1. FrRb₂Ag₃As₂ (R3̄m), neutral F interstitial, 32-atom simulation cell, with respect to the elemental phases: DFT (PBEsol) (remark: doubtful) defect formation enthalpy ΔHf -2.8 eV
2. Ti₂Sn₂SSe₇ (P3m1), neutral vacancy on the Se sublattice (site 3 of 7), 36-atom simulation cell, with respect to the elemental phases: rVV10 defect formation enthalpy ΔHf 0.9 eV
3. Sc₃AgIn₂ (101̄0) (P3̄m1), 12.8 Å thick film: DFT (PBEsol) surface energy per unit area 1.3 J/m²
4. dimagnesium tricarbide (010) (C2/m), 11.6 Å thick film: r²SCAN+rVV10 ionisation energy 4.3 eV
5. TaW₂Mo, film, in (010) orientation,, roughly 11 angstroms thick, using the ordered phase's crystallographic axes: r2SCAN meta-GGA average DOS within approximately ±0.2 eV of the Fermi level 0.582 states/eV per atom
6. Rb₂Cd₂SSe₂ (C2/m): DFT (PBEsol) calculated Eg^dir 1.249 eV
7. GdZnPO (112̄0) (R3̄m), 3.9 Å thick film: DFT (PBEsol) surface energy per unit area 1.0 J/m²
8. CrSb₃S₈ (R3̄m), freestanding sheet, 1-layer: rev-vdW-DF2 magnetic moment per atom 0.1 Bohr magnetons per atom
9. PtPd₆Au₂ (001) (C2/m), 15.8 Å thick film: HSE06 hybrid DFT average DOS within approximately ±0.2 eV of the Fermi level 0.978 states/eV per atom
10. TaNiGa (F-43m), neutral Ga vacancy, 24-atom cell: BEEF-vdW calculated energy separation between the highest filled and lowest empty states 0.000 eV
11. ordered Zr₀.₂₅Ti₀.₇₅Fe (P4/mmm), neutral vacancy on the Ti sublattice (site 3 of 3), 32-atom simulation cell, with respect to the elemental phases: DFT (PBEsol) defect formation enthalpy ΔHf 4.3 eV
12. BaGaGe (P63/mmc): r2SCAN meta-GGA lattice constant a 4.332 Å, unit cell dimension c 20.62 Å